First-principles data

| Formula | Case | Method | Remark | Quadrupole coupling C_Q of ¹⁷O [MHz] |
|---|---|---|---|---|
| reduced-density amorphous InGaZnO₄ (ρ = 5.53 g cm⁻³) | O atom (bonded to 1 Ga and 2 Zn; 2.87 Å from the defect) at an O vacancy holding one H (charge -1; as H on metal; the missing O was bonded to 2 In and 1 Ga; nearest metals Ga at 2.0 Å, In at 2.6 Å, In at 2.9 Å, Ga at 2.9 Å and Zn at 3.3 Å) | HSE06 on r2SCAN geometries | such values missed their lab check; a learned potential made the glass; metals trap two of the electrons, and in HSE06 such forms are almost never as stable as charge +1 | 3.85 |